Calculated properties

According to DFT-r2SCAN, Ni₂TlSbTe₂ (space group #194) has a calculated band gap of 0.0 eV. According to DFT-r2SCAN, TlCuSe (space group P4/nmm) has a net moment of 0.0 μB per atom. According to DFT-PBE, ReK₂Br₂Cl₄ (space group #139) has a magnetisation μ0M in PBE of 0.00 T. At the DFT-PBE level, GaLiI₃ (space group #11) shows a density of 4.15 g/cm³, an energy above competing phases of 2 meV/atom and a cohesive energy of 2.42 eV/atom.